First-principles data

PCH<sub>3</sub>* → CH<sub>3</sub>* + P* on Al/Cu-terminated θ-CuAl<sub>2</sub>(101)
functional: rev-vdW-DF2
remark: not checked against measurements
Δ<sub>r</sub>E for separately adsorbed species: -0.15 eV

loss of one F atom from adsorbed SiF<sub>2</sub>I to the Co/Si-terminated CoSi<sub>2</sub>(110) surface, leaving SiFI* and F*
functional: rev-vdW-DF2
remark: not checked against measurements
Δ<sub>r</sub>E for separately adsorbed species: 0.54 eV